DFT results

Task: estimate the DFT-PBEsol result for perovskite SrTiO3 with 1 Mg for Sr in 8 formula units (stress-free, space group Amm2, pseudocubic axes a ≤ b ≤ c, single domain at 0 K and fixed strain) (remark: the same calculation in r2SCAN+rVV10 missed its lab check; the cell is polar, so this may be a frozen ferroelectric's response; omits the quantum motion that keeps real SrTiO3 non-polar).
Answer: ΔD/(ε_0 ΔE) along a between E = ±1 MV/cm 132, electric-field-induced polarisation in the a direction at 1 MV/cm 11.56 μC/cm² and energy storage density at 1 MV/cm along the a axis 4.88 J/cm³

Q: What does LAK on r2SCAN geometries give for a Zn atom (bonded to 4 O; 3.78 Å from the defect) at an O vacancy (charge 0; the missing O was bonded to 1 In, 1 Ga and 2 Zn; nearest metals In at 1.5 Å, Ga at 1.8 Å, Zn at 1.8 Å, Zn at 2.8 Å and Ga at 3.7 Å) in amorphous indium gallium zinc oxide with an atomic ratio of In:Ga:Zn = 2:1:1 (remark: such values missed their lab check; a learned potential made the glass)?
A: The ⁶⁷Zn quadrupolar coupling constant C_Q is 12.4 MHz.

Q: What does LC-ωPBE-D3(BJ)/SMD//B3LYP-D4 give for the aqueous cleavage of the Si-O bond of Si(OH)F2-OSiH3 (a cluster model of SiO2) by water (helped by acetic acid) (3 further explicit waters, etchant at 1 mol/L, associative path) (remark: this method missed its lab check; the change with temperature is unreliable)?
A: The decadic logarithm of the Eyring–Polanyi rate per bond in s⁻¹ at 80 °C with etchant at 1 mol dm⁻³ is 5.7.

Task: estimate the ωB97M-V/SMD//B3LYP-D4 with 12 explicit outer waters result for [AlCl₂(H₂O)₄]+ (solvent: water) (six-coordinate octahedral, total spin 0) (remark: a structure keeps a stray imaginary mode).
Answer: total intrinsic atomic orbital (IAO) charge on the outer waters 0.60 e